{"compound": "diamond cubic Si", "space_group": "Fd-3m", "system": "Au on Si's site next to Sn on Si's site, charge +1, spin 1, about C3v symmetry, nucleus: Si with 3 Si at 2.34 to 2.37 Å and 1 Sn at 2.54 Å, 4.24 Å from the atom with the most spin, mean of 3 alike", "method": "HSE06", "remark": "the ground state is unsure; the isotropic part lacks core polarization", "²⁹Si isotropic hyperfine coupling constant [MHz]": -2.48, "b(²⁹Si) (A∥ = a + 2b) [MHz]": -1.62}
{"compound": "4H-SiC", "system": "substitutional ruthenium impurity at the silicon site, 4H polytype, charge +1, spin 1/2, on the hexagonal site of Si, about C1 symmetry, nucleus: Si with 4 C at 1.87 to 1.90 Å, 3.11 Å from the atom with the most spin", "method": "PBEsol on HSE06 geometries", "remark": "sensitive to the k-mesh; rough, as it's sensitive to the k-mesh; the isotropic part lacks core polarization", "²⁹Si isotropic hyperfine coupling constant [MHz]": -21.1, "b(²⁹Si) (A∥ = a + 2b) [MHz]": -2.98}
{"compound": "β-Si3N4", "system": "substitutional rhodium impurity at the silicon site, charge -1, spin 1, about C1 symmetry, nucleus: Si with 4 N at 1.66 to 1.75 Å, 3.07 Å from the atom with the most spin", "method": "DD-PBE0 on HSE06 geometries", "remark": "the isotropic part lacks core polarization", "²⁹Si isotropic hyperfine coupling constant [MHz]": -7.92, "b(²⁹Si) (A∥ = a + 2b) [MHz]": -0.72}
{"compound": "quartz (SiO2)", "space_group": "P3_221, trigonal", "system": "pair made of a substitutional arsenic impurity at the silicon site and a substitutional hafnium impurity at the silicon site, charge 0, spin 1/2, about C1 symmetry, nucleus: Si with 4 O at 1.61 to 1.62 Å, 3.11 Å from the atom with the most spin", "method": "HSE06", "remark": "this charge is never the stable one; the isotropic part lacks core polarization", "²⁹Si isotropic hyperfine coupling constant [MHz]": -16.8, "b(²⁹Si) (A∥ = a + 2b) [MHz]": -2.80}